First-principles data

Calculations on tetragonal Mg2RhIn2 (space group I41/amd, tetragonal) with r2SCAN yield an imaginary part of the dielectric constant due to interband transitions at 3 eV of 10 and an imaginary part of the dielectric constant due to interband transitions at 5 eV of 4.6.

With r2SCAN, we obtain for RhZnGa2 (space group Cmcm) an imaginary part of the dielectric constant due to interband transitions at 0.5 eV of 34, an imaginary part of the dielectric constant due to interband transitions at 0.75 eV of 21, an imaginary part of the dielectric constant due to interband transitions at 1 eV of 24, an imaginary part of the dielectric constant due to interband transitions at 1.25 eV of 23, an imaginary part of the dielectric constant due to interband transitions at 1.5 eV of 25 and an imaginary part of the dielectric constant due to interband transitions at 2 eV of 15.

With r2SCAN, we obtain for tetragonal Y2TiAlN (space group P4/mmm, tetragonal) an imaginary part of the dielectric constant due to interband transitions at 0.5 eV of 25, an imaginary part of the dielectric constant due to interband transitions at 0.75 eV of 18, an imaginary part of the dielectric constant due to interband transitions at 1 eV of 17, an imaginary part of the dielectric constant due to interband transitions at 1.25 eV of 17, an imaginary part of the dielectric constant due to interband transitions at 1.5 eV of 20 and an imaginary part of the dielectric constant due to interband transitions at 2 eV of 19.

With r2SCAN, we obtain for tetragonal Y3Zn2Ga (space group P4/mmm, tetragonal) an imaginary part of the dielectric constant due to interband transitions at 3 eV of 15 and an imaginary part of the dielectric constant due to interband transitions at 5 eV of 5.1.